Simulation summary

We ran MACE-MPA-0 (machine-learned potential) on In$_8$PAs$_7$ (space group R3m) and found that its E$_{form}$ is -0.24 eV per atom. When BaAgGa$_3$ (space group I4mm) is calculated with DFT-HSE06 (remark: doubtful: it includes the strain energy of another functional's geometry), the E$_{form}$ is -0.38 eV per atom. When Ga3AlSb2As2 (space group Amm2) is calculated with DFT (LDA) (remark: doubtful: it includes the strain energy of another functional's geometry), the E$_{form}$ is -0.20 eV per atom. We ran DFT-PBEsol on Hf3ZrIr2Ga6 (space group R3m) and found that its E$_{form}$ is -0.61 eV per atom. When Pd$_3$Cu$_2$Au$_3$ (space group Amm2) is calculated with DFT-HSE06 (remark: doubtful: it includes the strain energy of another functional's geometry), the E$_{form}$ is -0.16 eV per atom. When Zn$_3$CdS$_4$ (space group Pm) is calculated with DFT-r2SCAN, the E$_{form}$ is -0.92 eV per atom. When Ga$_3$AlAs$_3$Sb (space group R3m) is calculated with SevenNet-0 (machine-learned potential), the E$_{form}$ is -0.31 eV per atom. We ran DFT-r2SCAN on LaAuSi (space group P6$_3$/mmc) and found that its E$_{form}$ is -0.95 eV per atom. We ran r²SCAN+D3(BJ) on La$_4$Ga$_2$Al (space group R-3m) and found that its E$_{form}$ is -0.43 eV per atom. We ran DFT-PBEsol on LaSnSe (space group P4/nmm) and found that its E$_{form}$ is -1.38 eV per atom. We ran GAM on cubic spinel Zn2GeO4 (space group Fd-3m) (remark: doubtful: it includes the strain energy of another functional's geometry) and found that its E$_{form}$ is -1.34 eV per atom. When Ti3V3Pt2 (space group R32) is calculated with r²SCAN-L, the E$_{form}$ is -0.53 eV per atom.